{"formula": "wurtzite ZnO", "sg": "P63mc", "case": "Mo on Zn's site, charge +3, 1 unpaired electron, no free-carrier scattering, 1e20 defects/cm³, averaged over directions", "xc": "r2SCAN + T-matrix and Boltzmann transport", "remark": "this method missed its lab check on dopants that give free carriers; the defect's scattering is probably a little low; leaves out scattering by the defect's spin or reorientation", "lattice thermal conductivity at 200 K [W/(m K)]": 29.8, "lattice thermal conductivity at 400 K [W/(m K)]": 17.8, "lattice thermal conductivity at 600 K [W/(m K)]": 12.7}
{"formula": "H2O adsorbed on CH2CHCH2-precovered Ru(0001) with 2.9 CH2CHCH2 per nm²", "case": "1.02 nm² cell", "xc": "RPBE//rev-vdW-DF2", "remark": "the same calculation in rev-vdW-DF2 missed its lab check on clean surfaces; it binds differently on the clean surface", "change in adsorption energy from the clean surface (positive if weaker) [eV]": 0.32}
{"formula": "gaseous Sc(C13H28N3)(C5H5)2 (C13H28N3 has SMILES CC(C)N=C([N-]C(C)C)N(C(C)C)C(C)C)", "case": "from the crystal with space group P21/c, 4 formula units per primitive cell, hypothetical packing copied from the Y analogue", "xc": "rev-vdW-DF2", "dipole moment [D]": 2.66, "mean Sc-N bond length [Å]": 2.214, "mean Sc-C bond length [Å]": 2.515}
{"formula": "gaseous LaCl2(NHtBu)", "case": "name: (tert-butylamido)dichlorolanthanum", "xc": "CCSD(T)//ωB97X-D3(BJ)", "remark": "not checked against measurements", "vertical ionization energy [eV]": 8.69, "adiabatic ionization energy (the cation is rearranged) [eV]": 7.89, "vertical electron affinity [eV]": 0.92, "adiabatic electron affinity [eV]": 1.04, "anion vertical detachment energy [eV]": 1.13}
{"formula": "rock-salt MgO", "case": "H–F complex (H_i–F_O), charge +1, spin 1/2, about C3v symmetry, nucleus: Mg with 1 H at 1.90 Å and 5 O at 1.99 to 2.16 Å, 1.9 Å from the atom with the most spin, mean of 3 alike", "xc": "HSE", "remark": "this charge is never the stable one", "quadrupole coupling eQVzz/h of ²⁵Mg [MHz]": 4.50, "field-gradient asymmetry η": 0.18, "net spin on the atom (in its Voronoi cell) [electrons]": 0.005, "net p spin on the atom (in its PAW sphere) [electrons]": 0.002, "net d spin on the atom (in its PAW sphere) [electrons]": 0.003}
{"formula": "gas-phase protolysis Hf(N(CH3)2)4 + CH3CH(CH3)OH → Hf(CH3CH(CH3)O)(N(CH3)2)3 + HN(CH3)2", "xc": "transition-state theory with Eckart tunneling on r2SCAN-D4//ωB97X-D3(BJ)", "remark": "the same calculation in ωB97M-V missed its lab check on rates; overstated, as the saddle lies below the reactants", "log10 of the rate constant in cm³ molecule⁻¹ s⁻¹ (100 °C, high-pressure limit)": -9.9, "log10 of the rate constant in cm³ molecule⁻¹ s⁻¹ (200 °C, high-pressure limit)": -11.1, "log10 of the rate constant in cm³ molecule⁻¹ s⁻¹ (300 °C, high-pressure limit)": -12.0, "log10 of the rate constant in cm³ molecule⁻¹ s⁻¹ (400 °C, high-pressure limit)": -12.6}
{"formula": "oxidative addition reaction Rh(Me-amd)(CO)(g) + CH4(g) → RhH(Me-amd)(CH3)(CO)(g)", "case": "Me-amd: N,N'-dimethylacetamidinate", "xc": "ωB97M-V//ωB97X-D3(BJ)", "remark": "this method missed its lab check on activation energies", "activation enthalpy at 298 K (from separated reactants, singlet path) [kJ/mol]": -11.1}
{"formula": "Al", "sg": "Fm-3m", "case": "randomly placed Cu atoms on Al sites, 12.0 per 100 lattice sites, atoms at rest, averaged over directions", "xc": "r2SCAN + Kubo-Greenwood on PBEsol geometries", "residual resistivity [μΩ cm]": 7.3, "residual resistivity per defect concentration [μΩ cm per % of sites]": 0.61}
{"formula": "hexagonal Ta2AlC", "sg": "P63/mmc", "case": "vanadium diffusion via vacancies, on Al's site, paired with a vacancy of Al", "xc": "PBEsol on r2SCAN geometries", "remark": "the same calculation in r2SCAN missed its lab check; diffusion in real samples may be far faster", "activation energy of diffusion with equilibrium vacancies (against bulk Al) [eV]": 4.18}
{"formula": "P diffusion along the coincidence interface of Cu(111) with bcc Ta(110)", "case": "matched at 14:10 surface cells, rotated by 10.2°, Ta strained by 3.1% and -2.7%", "xc": "RPBE", "remark": "the same calculation in r2SCAN missed its lab check; an idealized interface", "migration barrier of the pair of substitutional P and a vacancy on Cu sites (along [-101]) [eV]": 0.95, "migration barrier of the pair of substitutional P and a vacancy on Cu sites (along [1-21]) [eV]": 0.95, "migration barrier of the P interstitial or interstitialcy (along [-101]) [eV]": 1.72, "migration barrier of the P interstitial or interstitialcy (along [1-21]) [eV]": 1.72}
{"formula": "arsenic vacancy with O added, close to the interface between Al2O3 and Ga-terminated GaAs(001)", "case": "1.7 Å into the GaAs from interface 1, the upper cation-terminated (001) face of GaAs against Al2O3", "xc": "r²SCAN", "remark": "one site in one model; includes a wider rearrangement of the stack; not checked against measurements", "binding energy (positive if bound) relative to a free O atom (charge -1 before and after) [eV]": 5.90}
{"formula": "the reaction RuO(OH)* → RuO2* + H* on Al/Ru-terminated RuAl(110)", "xc": "r2SCAN+rVV10//rev-vdW-DF2", "remark": "the same calculation in rev-vdW-DF2 missed its lab check; the slab's lower magnetic state isn't used", "activation barrier from the adsorbed reactant [eV]": 0.98}
{"formula": "amorphous 5:1:3 indium-gallium-zinc oxide", "case": "nearest metal to an H on metal at interstitial H (charge -1)", "xc": "r²SCAN", "remark": "such values missed their lab check; a learned potential made the glass; some sites include a lasting rearrangement of the glass; most sites probably have a lower form", "size of the quadrupole coupling C_Q of ⁶⁷Zn (mean over 11 sites where that is Zn) [MHz]": 18.0, "size of the quadrupole coupling C_Q of ⁶⁷Zn (lowest of 11 sites where that is Zn) [MHz]": 8.2, "size of the quadrupole coupling C_Q of ⁶⁷Zn (highest of 11 sites where that is Zn) [MHz]": 32.3, "scatter (1σ) of the size of the quadrupole coupling C_Q of ⁶⁷Zn (over 11 sites where that is Zn) [MHz]": 6.7, "size of the quadrupole coupling C_Q of ⁶⁷Zn (mean over the 4 sites where it's bonded to 3 O and 1 H) [MHz]": 16.1, "size of the quadrupole coupling C_Q of ⁶⁷Zn (mean over the 7 sites where it's bonded to 4 O and 1 H) [MHz]": 19.0}
{"formula": "gaseous SnCp", "case": "name: (cyclopentadienyl)tin", "xc": "G0W0@ωB97X-D3(BJ)//ωB97X-D3(BJ)", "remark": "not checked against measurements", "binding energy of occupied level 13 (counted from the highest, with levels of like energy grouped) [eV]": 26.7}
{"formula": "a-HfO2/a-Al2O3 stack", "case": "O atom (bonded to 3 Hf at 2.06 to 2.12 Å; 1.5 Å from the defect's centre; 5.9 Å into the amorphous HfO2 from the other interface) at interstitial H (charge +1; 4.7 Å into the amorphous HfO2 from the interface) in a stack", "xc": "HSE06 ΔSCF", "remark": "atoms' shifts narrowly missed their lab check; one small model of the interface", "core-level O 1s binding-energy shift (relative to the same atom without the defect) [eV]": 0.47}
{"formula": "HfZrO4", "sg": "Pc", "case": "vacancy–Ga complex (V_O–Ga_Hf), on the O site with 2 Hf + 1 Zr neighbours at a mean 2.11 Å, net spin 0 μB at charge +1 and 1 μB at charge 0, in a metastable form at charge +1", "xc": "r2SCAN + one-dimensional multiphonon theory with HSE06 coupling", "remark": "one charge is never the lowest (negative U); the host also self-traps holes; such values missed their lab check badly, and real capture can be far faster", "direct multiphonon capture cross-section at 300 K (hole capture at charge 0) [cm²]": 3.3e-23}
{"formula": "water attack on cluster-modeled Sc2O3 (ScCl2(H2O)-OSc(OH)2(H2O)) with Sc-O bond rupture in aqueous solution", "case": "3 further explicit waters, in pure water, hydrolysis", "xc": "ωB97M-V/SMD//B3LYP-D4", "remark": "this method missed its lab check; the metal has fewer neighbors than in many solids, so may react far more easily than its film; the metal may hold too few waters; ωB97M-V's barriers on metals are below measured ones; forms with a further bridge, which can be much lower, were left out", "Gibbs energy barrier at 25 °C (largest rise from the reactants or any minimum reached first) [kJ/mol]": 60.4, "log10 of the Eyring rate per bond in s⁻¹ (25 °C, in pure water)": 2.2}
{"formula": "m-ZrO2", "case": "Si–C complex (Si_Zr–C_O), charge +1, spin 1/2, on the O site with 4 Zr at a mean 2.21 Å, about C1 symmetry, nucleus: O with 3 Zr at 2.06 to 2.18 Å, 2.86 Å from the atom with the most spin", "xc": "HSE", "remark": "this charge is never the stable one", "principal ¹⁷O hyperfine value (smallest in size) [MHz]": -4.98, "principal ¹⁷O hyperfine value (middle in size) [MHz]": -5.01, "principal ¹⁷O hyperfine value (largest in size) [MHz]": -9.59, "core-polarization part of the isotropic ¹⁷O hyperfine coupling [MHz]": 0.92}
{"formula": "(2×1) phase of H-covered Ge(001)", "case": "neutral Bi atom on Ge's site, 1.28 nm² cell", "xc": "r2SCAN+rVV10", "remark": "includes a rearrangement of the surface", "mean length of the Bi atom's bonds to the host (in the top atomic layer) [Å]": 2.73}
{"formula": "SiH2Cl adsorbed on Si-terminated tetragonal MoSi2(112) precovered with 16.9 F per nm²", "case": "1.24 nm² cell", "xc": "rev-vdW-DF2", "remark": "the surface itself rearranges; the layer rearranges into a higher form than its reference, and a lower one may exist; the layer has a lower arrangement that the search missed; may include a further rebuilding of the surface", "net Bader charge on the adsorbate [e]": 0.34, "work function change on adsorption [eV]": -0.31, "highest harmonic wavenumber of the adsorbate [cm-1]": 2193}
{"formula": "OH-terminated m-HfO2(-111) (terminal OH: 2.3 nm⁻², bridging OH: 2.3 nm⁻²)", "case": "surface Hf atom (bonded to 6 O, and to O of the adsorbate; 1.7 Å below the adsorbate-free surface's top heavy atom; one of 3 alike) beside intact adsorbed dicobalt hexacarbonyl tert-butylacetylene, coverage 0.76 per nm²", "xc": "r2SCAN on r2SCAN+rVV10 geometries", "Bader charge of Hf (ground state) [e]": 2.66, "range of the initial-state Hf 4f7/2 shifts over the like atoms (highest less lowest) [eV]": 0.13}
{"formula": "a-HfO2/a-InGaZnO4 stack", "case": "added F atom (bonded to 1 In at 2.11 Å, 1 Zn at 2.13 Å and 1 Hf at 2.72 Å; 0.9 Å into the amorphous InGaZnO4 from the interface) at an O vacancy with added F (charge +1; 0.9 Å into the amorphous InGaZnO4 from the interface) in a stack", "xc": "HSE", "remark": "one small model of the interface; includes a wider rearrangement of the stack", "intrinsic-atomic-orbital (IAO) charge of F (ground state) [e]": -0.62}
{"formula": "bare (0001) face of beta-Si3N4", "case": "Mo atom (bonded to 6 C, and to Si of the surface) of intact adsorbed Mo(CO)6, coverage 0.67 per nm²", "xc": "HSE06 ΔSCF on r2SCAN+rVV10 geometries", "remark": "not checked against measurements; the surface is metastable, as it has a lower form; at best metastable, as a reacted form is lower; less sure for a transition metal in a compound", "core-level Mo 3d5/2 binding-energy shift (relative to Mo bonded to 6 C in gaseous hexacarbonylmolybdenum) [eV]": -0.50}
{"formula": "diamond cubic Si", "case": "Sb–S complex (Sb_Si–S_Si), charge 0, spin 1/2, about C3v symmetry, nucleus: S with 3 Si at 2.31 Å, part of the defect, 2.31 Å from the atom with the most spin", "xc": "HSE", "remark": "the cell is far too small for this state; the isotropic part lacks core polarization", "isotropic ³³S hyperfine coupling a [MHz]": 139, "axial ³³S hyperfine coupling b (A∥ = a + 2b) [MHz]": 2.75}